[DD-PBE0 on HSE06 geometries] α-Al2O3 (R-3c, rhombohedral), magnesium-on-aluminum substitution complexed with copper at an interstitial site (Mg_{Al}–Cu_{i}), charge -1, spin 1/2, about C3 symmetry, nucleus: O with 4 Al at 1.81 to 2.00 Å, 4.38 Å from the atom with the most spin, mean of 3 alike (remark: this charge is never the stable one; the sign means little, as η is near 1): quadrupole coupling eQVzz/h of ¹⁷O = -2.24 MHz
[r²SCAN on HSE06 geometries] hexagonal La2O3 (P-3m1), Hf on La's site next to Hf on La's site, charge +1, spin 1/2, about C1 symmetry, nucleus: O with 1 Hf at 2.05 Å and 3 La at 2.39 to 2.46 Å, 2.05 Å from the atom with the most spin, mean of 2 alike (remark: this charge is never the stable one; the sign means little, as η is near 1): quadrupole coupling eQVzz/h of ¹⁷O = 0.60 MHz
[r²SCAN on HSE06 geometries] HfO2 (Pca21, orthorhombic), lanthanum-on-hafnium substitution complexed with an oxygen-site vacancy (La_{Hf}–V_{O}), charge 0, spin 1/2, on the O site with 3 Hf at a mean 2.10 Å, about C1 symmetry, nucleus: O with 4 Hf at 2.04 to 2.25 Å, 5.47 Å from the atom with the most spin (remark: the electron may be partly the host's own): quadrupole coupling eQVzz/h of ¹⁷O = -1.06 MHz, net spin on the atom (in its Voronoi cell) = 0.010 electrons
[r²SCAN on HSE06 geometries] zircon-type HfSiO4, silicon-on-hafnium antisite defect complexed with an oxygen-site vacancy (Si_{Hf}–V_{O}), charge +1, spin 1/2, about Cs symmetry, nucleus: O with 1 Si at 1.62 Å and 2 Hf at 2.12 to 2.28 Å, 1.62 Å from the atom with the most spin, mean of 2 alike (remark: this charge is never the stable one): quadrupole coupling eQVzz/h of ¹⁷O = -2.91 MHz, net spin on the atom (in its Voronoi cell) = 0.055 electrons
[DD-PBE0 on HSE06 geometries] HfZrO4 (Pc), La on Hf's site next to a vacancy of O, polar orthorhombic phase, Hf and Zr in alternate (001) planes, charge 0, spin 1/2, on the O site with 2 Hf and 1 Zr at a mean 2.11 Å, about C1 symmetry, nucleus: O with 2 Hf at 2.08 to 2.33 Å and 2 Zr at 2.17 to 2.23 Å, 2.23 Å from the atom with the most spin (remark: the sign means little, as η is near 1): quadrupole coupling eQVzz/h of ¹⁷O = -0.94 MHz
[r²SCAN on HSE06 geometries] beta-Ga2O3 (C2/m, monoclinic), iron-on-gallium substitution complexed with a lithium-on-gallium substitution (Fe_{Ga}–Li_{Ga}), charge +1, spin 3, on the Ga site with 4 O at a mean 1.84 Å and the Ga site with 6 O at a mean 2.00 Å, about C1 symmetry, nucleus: O with 1 Fe at 1.71 Å, 1 Li at 1.96 Å and 1 Ga at 2.04 Å, 1.71 Å from the atom with the most spin: quadrupole coupling eQVzz/h of ¹⁷O = -5.61 MHz, net spin on the atom (in its Voronoi cell) = 0.198 electrons
[r²SCAN on HSE06 geometries] monoclinic ZrO2 (P21/c), S on O's site, charge +1, spin 1/2, on the O site with 3 Zr at a mean 2.09 Å, about C1 symmetry, nucleus: O with 4 Zr at 2.18 to 2.28 Å, 2.86 Å from the atom with the most spin (remark: this charge is never the stable one): quadrupole coupling eQVzz/h of ¹⁷O = -0.66 MHz, net spin on the atom (in its Voronoi cell) = 0.051 electrons
[HSE06 hybrid DFT] zircon-type ZrSiO4, aluminum-on-silicon substitution complexed with an oxygen-site vacancy (Al_{Si}–V_{O}), charge 0, spin 1/2, about Cs symmetry, nucleus: O with 1 Al at 1.71 Å and 2 Zr at 2.12 to 2.14 Å, 1.71 Å from the atom with the most spin (remark: the sign means little, as η is near 1): quadrupole coupling eQVzz/h of ¹⁷O = -2.34 MHz, field-gradient asymmetry η = 0.94